DFT results

Crystal; Space group; System; Theory; Remark; E_form [eV per atom]; experimental value
Na2SiO3; Cmc2_1; -; LDA; -; -2.65; formation enthalpy = -1561 kJ/mol
Mg2SnGeO6; Pm; superlattice, 2/2 stacking; LDA; doubtful: it includes the strain energy of another functional's geometry; -2.10; -
Ag2AlInTe4; I-4; superlattice, 1/1 stacking; GGA-PBE; doubtful: it includes the strain energy of another functional's geometry; -0.31; -
CdZnTe2; P3m1; -; GGA-PBE; doubtful: it includes the strain energy of another functional's geometry; -0.43; -
V2CAs; P6_3/mmc; -; MS2; doubtful: it includes the strain energy of another functional's geometry; -0.56; -
MgCuCo2N; P4/mmm; superlattice, 2/2 stacking; MACE-MPA-0 (machine-learned potential); -; 0.20; -
NiAs-type CrTe; P63/mmc; -; GGA-PBEsol; -; 0.05; -
YScAlN3; P2/m; superlattice, 1/1 stacking; PET-OMAD-S (machine-learned potential); -; -1.59; -
BaSrZrSnO6; P4/mmm; superlattice, 2/2 stacking; GGA-PBEsol; -; -2.86; -
MnCoPtNi; P4/mmm; -; GGA-PBE; -; -0.11; -
ordered PdGe0.5Si0.5; Pmc2_1; -; r²SCAN; -; -0.46; -
SrMgZnN2; P2/c; superlattice, 2/2 stacking; PET-OMat-S (machine-learned potential); -; -0.54; -
Sn2CSi; P-4m2; -; PET-OMAD-S (machine-learned potential); -; 0.62; -
ordered Mo0.5W0.5N; P-6m2; superlattice, 2/2 stacking; GGA-PBE; -; -0.28; -
ordered Ba0.5Sr0.5O2; Amm2; superlattice, 1/1 stacking; GGA-PBEsol; -; -1.91; -
ordered Hf0.5Zr0.5C; P-6m2; -; GGA-PBE; -; -0.78; -
MgCdPbZnTe4; Cm; superlattice, 2/2 stacking; GGA-PBEsol; -; -0.36; -
Fe2CoAu; Pmmm; -; PET-OMat-S (machine-learned potential); -; 0.08; -
MoTe2; -; sheet; rev-vdW-DF2; -; -0.17; -
Zr2S2SeTe; P3m1; -; optB88-vdW; doubtful: it includes the strain energy of another functional's geometry; -1.47; -
In2Al2AsSb3; Pmm2; -; GGA-PBE; -; -0.17; -
WFe2Al; Fm-3m; -; r²SCAN; doubtful: it includes the strain energy of another functional's geometry; -0.03; -
KTlPb2I6; Amm2; superlattice, 1/1 stacking; LDA; doubtful: it includes the strain energy of another functional's geometry; -1.06; -
MoSTe; -; isolated sheet; PET-OMat-S+D3(BJ) (machine-learned potential); -; -0.48; -
PbGeSe2Te; -; isolated sheet; rVV10; -; -0.04; -
H2CaCdO2Cl2; P3m1; superlattice, 1/1 stacking; GGA-PBEsol; doubtful: it includes the strain energy of another functional's geometry; -1.67; -
Fe4NiPtB6; C2/m; superlattice, 2/2 stacking; GGA-PBE; -; -0.25; -
HfZrCN; P3m1; superlattice, 3/3 stacking; MACE-MPA-0 (machine-learned potential); -; -1.26; -
SnGeSTe; Pmc2_1; -; r²SCAN; doubtful: it includes the strain energy of another functional's geometry; -0.17; -
AlGaNAs; Pmm2; -; GGA-PBEsol; -; -0.38; -
PdNiSi2; Pmn2_1; -; GGA-PBEsol; -; -0.56; -
NbS2; -; isolated sheet; LDA; doubtful: it includes the strain energy of another functional's geometry; -1.11; -